Computed values

Q: What does HSE06-D3(BJ)//r2SCAN+rVV10 give for the reaction O-H* + O-AlH2(NEtMe2)* → (O)2AlH(NEtMe2)* + H2 (later ligand exchange; following O-H* + AlH3(NEtMe2) → O-AlH2(NEtMe2)* + H2; the grafted Al is bonded to one O and one OH of the surface) on hydroxylated α-Al2O3(0001), with 15.3 bridging OH per nm² (1.37 nm² cell) (remark: the product probably has a lower form)?
A: The calculated E_gap (thin slab, incl. surface states, after reaction, any gas product removed) is 5.45 eV, the top of the slab's occupied states referenced to vacuum after the step once any gaseous product has left is -6.05 eV and the vacuum-aligned lowest empty level of the slab after reaction and purge of any gaseous product is -0.60 eV.

Task: estimate the r²SCAN result for an O atom (bonded to 1 In, 1 Ga and 2 Zn; 2.38 Å from the defect) at an O vacancy with one H 2.9 Å away (charge -1; as H on metal; the missing O was bonded to 1 Ga and 3 Zn; the metals nearest to the vacant site are Zn at 1.7 Å, Ga at 1.7 Å, Zn at 1.7 Å, Zn at 2.6 Å and Zn at 2.9 Å) in a-InGaZnO (In:Ga:Zn = 1:3:6) (remark: such values missed their lab check; a learned potential made the glass; metals trap two of the electrons, and in HSE06 such forms are almost never as stable as charge +1; the sign means little, as η is near 1).
Answer: C_Q(¹⁷O) -0.76 MHz and electric-field-gradient (EFG) asymmetry η 0.91

Task: estimate the HSE06 on r2SCAN geometries result for a Ga atom (bonded to 5 O; 2.76 Å from the defect) at an O vacancy (charge 0; the missing O was bonded to 3 Ga; nearest metals Ga at 1.4 Å, Ga at 1.6 Å, Ga at 2.8 Å, Ga at 3.2 Å and Ga at 3.4 Å) in In-Ga-O in the amorphous phase (In:Ga at. ratio 1:5) (remark: such values missed their lab check; a learned potential made the glass).
Answer: C_Q (e²qQ/h) of ⁷¹Ga 21.0 MHz

Q: What does r2SCAN + one-dimensional multiphonon theory with HSE06 coupling give for a Re_{In} center in zinc-blende InP [F-43m] (net spin 1 μB at charge +1 and 0 μB at charge 0) (remark: from an extrapolated curve; other routes probably dominate; such values missed their lab check badly, and real capture can be far faster)?
A: The direct MPE hole capture cross section at room temperature (initial charge 0) is 6.2e-21 cm².

Q: What does r2SCAN+rVV10 give for a zero-bias MIM junction of FE ZrO2(111) (Pca2_1) with Ru(0001) on both sides (6 cation planes thick, hcp Ru strained to fit the film, abrupt single-domain model, polarization counted from cubic fluorite, with 1/2 N added for each outermost cation at its top interface, polarized toward the top interface, at the interface that the polarization points toward) (remark: not checked against measurements)?
A: The areal number density of film N to electrode Ru contacts is 13.1 per nm², the shortest distance from a film nitrogen atom to an electrode ruthenium atom is 1.92 Å, the average N–Ru contact length (N in the film, Ru in the electrode) is 2.01 Å, the areal number density of film O to electrode Ru contacts is 6.6 per nm², the shortest distance from a film oxygen atom to an electrode ruthenium atom is 2.15 Å and the average O–Ru contact length (O in the film, Ru in the electrode) is 2.17 Å.

Q: What does harmonic transition-state theory on r2SCAN+rVV10//rev-vdW-DF2 give for the reaction Ru(cod)(CO)3* → Ru(CO)3* + cod* on Ru(0001) precovered with 1.3 cod per nm² (1.59 nm² cell, cod: 1,5-cyclooctadiene) (remark: the same calculation in rev-vdW-DF2 missed its lab check on clean surfaces' barriers; an adsorbed state may be short-lived; only an estimate, as no saddle converged; may be too fast, as any rise to the separated fragments isn't counted)?
A: The log₁₀ of the forward rate constant k_f (s⁻¹) at 200 °C is -14.8, the log₁₀ of the forward rate constant k_f (s⁻¹) at 300 °C is -9.3 and the log₁₀ of the forward rate constant k_f (s⁻¹) at 400 °C is -5.5.

Q: What does r2SCAN molecular dynamics give for the recoil ejection of Br from the surface of initially bare Mo(110), then modified (added Br: 7.2 per nm²) (kick along the outward normal to the Br atom, which has 3 Br-Mo bonds to the surface and is outermost, 0.84 nm² cell at 0 K, one trajectory after a recoil of 3.983 eV) (remark: the fragment may still share charge with the slab where its flight was stopped)?
A: The F_restoring on Br at t = 17.1 fs is 1.68 eV/Å, the F_restoring on Br at t = 37.1 fs is 1.50 eV/Å, the F_restoring on Br at t = 60.4 fs is 1.16 eV/Å, the F_restoring on Br at t = 82.91 fs is 0.87 eV/Å, the F_restoring on Br at t = 114.22 fs is 0.57 eV/Å and the F_restoring on Br at t = 149.69 fs is 0.35 eV/Å.

Q: What does RPBE on r2SCAN geometries give for La migration by the vacancy mechanism in Ta2N [P-31m] (on Ta's site, paired with a vacancy of Ta) (remark: not checked against measurements; activation energies built on it missed their lab check)?
A: The migration barrier within the (001) plane is 3.98 eV, the upper bound on the migration barrier for three-dimensional diffusion is 4.34 eV and the highest transition-state energy among the impurity hops, referenced to the ground-state impurity–vacancy complex is 4.02 eV.

Q: What does r2SCAN with semicore states give for a Zn atom (bonded to 4 O at 1.93 to 2.06 Å) in Ga-Zn-O in the amorphous phase (Ga:Zn at. ratio 1:1) (defect-free, quenched sample 6) (remark: such values missed their lab check; a learned potential made the glass)?
A: The ⁶⁷Zn NMR quadrupolar coupling parameter C_Q is -17.4 MHz.

Task: estimate the PBEsol ΔSCF on r2SCAN+rVV10 geometries result for a surface W atom (bonded to H and 10 W, and to C and Al of the adsorbate; 0.1 Å above the adsorbate-free surface's top heavy atom) beside intact adsorbed AlMe3 on bare W(110) surface (coverage 0.88 per nm²) (remark: its lab check passed, but had no case like this; at best metastable, as a reacted form is lower).
Answer: W 4f7/2 BE (vs. E_F, one-point calibration to experiment) 31.28 eV and W 4f7/2 binding energy shift relative to the substrate peak -0.11 eV

Task: estimate the PBE0-D3(BJ)//ωB97X-D3(BJ) result for the gas-phase metathesis Ni(C3H5)(C5H5) + GeH4 → NiH(C5H5) + GeH3CH2CHCH2 (remark: not checked against measurements).
Answer: reaction enthalpy ΔH_r (298 K) 105.5 kJ/mol

Task: estimate the r2SCAN+rVV10 result for the ligand transfer F* + Hhfac → hfac* + HF, which hands hfac to a top Sn atom (originally bonded to 5 O and 1 F) on fluorinated rutile SnO2(110) slab with 9.3 surface F per nm² (1.29 nm² cell) (remark: its electronic state is in doubt; sensitive to the slab's thickness).
Answer: new O–Sn bond length in the product 2.00 Å

Q: What does ωB97M-V//ωB97X-D3(BJ) give for the gas-phase dissociation YCl2(OSiMe3)⁺ → YCl(OSiMe3) + Cl⁺ (remark: not checked against measurements)?
A: The energy change on dissociation at 0 K is 9.17 eV.

Q: What does HSE06 give for vanadium on In's site in free-standing monolayer InSe (remark: such sites, shapes and spins missed their lab check)?
A: The N_↑ − N_↓ (q = -1) is 3 Bohr magnetons, the separation between the V atom and its closest neighbour, Se, for q = -1 is 2.56 Å and the Bader charge of V for the defect in charge state -1 is 1.14 e.

Q: What does r2SCAN+rVV10 give for the etch reaction CdF2(s) + 2 Hacac(g) → Cd(acac)2(g) + 2 HF(g) of CdF2 (bulk) [Fm-3m]?
A: The net reaction energy per atom removed is 2.49 eV.

Q: What does LAK on r2SCAN geometries give for an In atom (bonded to 6 O; to 5 O without the defect; 3.82 Å from the defect) at interstitial H (charge -1; as a hydroxyl; nearest metals In at 2.6 Å, Zn at 2.6 Å, Zn at 2.6 Å, In at 2.7 Å and In at 2.8 Å) in a-InGaZnO (In:Ga:Zn = 2:1:2) (remark: such values missed their lab check, which had only other elements; a learned potential made the glass; it may ionize in a larger cell; metals trap two of the electrons, and in HSE06 such forms are almost never as stable as charge +1)?
A: The ¹¹⁵In C_Q is 238 MHz.

Task: estimate the r2SCAN on HSE06 geometries result for the Sr_{Hf}–Nb_{Hf} center in monoclinic HfO2 (charge 0, spin 1/2, about C1 symmetry) (remark: this charge is never the stable one).
Answer: sum of Hf atomic spin populations -0.03 electrons, sum of Nb atomic spin populations 0.00 electrons, sum of O atomic spin populations 1.01 electrons and sum of Sr atomic spin populations 0.02 electrons

Task: estimate the r2SCAN on HSE06 geometries result for a Pd_{Ga} center in zinc-blende GaAs (charge 0, spin 3/2, about Td symmetry, nucleus: As with 3 Ga at 2.45 Å and 1 Pd at 2.46 Å, 2.46 Å from the atom with the most spin, mean of 4 alike) (remark: the ground state is unsure; the isotropic part lacks core polarization; in a test radical the isotropic part was over 25% off the all-electron value).
Answer: ⁷⁵As isotropic hyperfine coupling constant a_iso 73.3 MHz and ⁷⁵As anisotropic HFCC (A∥ − A_iso)/2 25.4 MHz

Q: What does rev-vdW-DF2 give for CH3C(CH2)(CH3)NH2 adsorbed on Pt(111) (remark: this method missed its lab check)?
A: The formation energy relative to CH4(g), NH3(g) and H2(g) is 1.43 eV.

Q: What does r2SCAN+rVV10 give for a C atom (in C4H10Al; bonded to 3 H and C, and to Cu of the surface; one of 2 alike) of reacted AlEt3 (split into C4H10Al (on Cu and O) and C2H5O (with O from the slab, with no bond to the surface)) on pristine Cu2O(111) (coverage 0.81 per nm²) (remark: another termination may be more stable; the surface is metastable, as it has a lower form; other products may be lower)?
A: The distance from C to its nearest bonded H neighbour is 1.09 Å, the largest bond length d(C–H) is 1.13 Å, the r(C-C) is 1.54 Å, the C–Cu(surf) bond length is 2.23 Å and the perpendicular height above the outermost heavy atom of the adsorbate-free substrate is 1.6 Å.

Task: estimate the binary-encounter-Bethe (BEB) theory on G0W0 levels//ωB97X-D3(BJ) result for gaseous TaCl3(NH2) (name: amidotrichlorotantalum) (remark: not checked against measurements).
Answer: total electron-impact ionization cross section Q_ion(8 eV) 0.124 Å², total electron-impact ionization cross section Q_ion(10 eV) 0.379 Å², total electron-impact ionization cross section Q_ion(12 eV) 0.754 Å², total electron-impact ionization cross section Q_ion(15 eV) 3.16 Å², total electron-impact ionization cross section Q_ion(20 eV) 7.60 Å² and total electron-impact ionization cross section Q_ion(30 eV) 13.2 Å²

Task: estimate the TASK result for an As vacancy near the Al2O3/GaAs(001) interface with As termination (3.6 Å into the GaAs from interface 1, the upper As-terminated (001) face of GaAs against Al2O3, at a site bonded to 4 Ga) (remark: one site in one model; a metastable level in HSE06; the same calculation in HSE06 missed its lab check).
Answer: (+3/+2) charge transition level above the VBM of GaAs 0.00 eV

Task: estimate the LAK on r2SCAN geometries result for Ta-doped rutile GeO2 (P42/mnm) with 4.17% of the Ge sites substituted (1.5×10²¹ cm⁻³) (periodic array of neutral dopants, at the undoped r2SCAN lattice, no spin-orbit coupling) (remark: not checked against measurements).
Answer: average energy above E_V of the second-lowest minority-spin Ta d-derived level in the CB 5.81 eV, second-lowest minority-spin Ta d conduction-band level, bottom above the VBM 5.64 eV, E_max of the second-lowest minority-spin Ta d level in the CB, referenced to the valence band maximum 5.88 eV, filling of the second minority-spin Ta d level counted up from the lowest, in the conduction band 0.0 % and share of the second-lowest minority-spin Ta d level in the conduction band residing on Ta 72 %

Q: What does r2SCAN ΔSCF on HSE06 geometries give for an added F atom (bonded to 3 Ga at 2.19 Å; 1.6 Å into the GaN from the interface at the Ga face (0001) of GaN) at an N vacancy with added F (charge +2; 1.6 Å into the GaN from the interface at the Ga face (0001) of GaN) in a stack of pseudomorphic Al0.25Ga0.75N on GaN(0001) (remark: atoms' shifts narrowly missed their lab check; one small model of the interface; the alloy is an ordered stand-in)?
A: The F 1s core-level energy below the GaN valence band maximum, with one-point calibration to experiment is 685.70 eV.